Calculated properties

With DFT (LDA), we obtain for LaSnPb2 (P4/mmm) a B_0 of 63 GPa. Calculations on Nb2CuRu (P4/mmm) with MACE-MPA-0 (machine-learned potential) yield a B_0 of 147 GPa.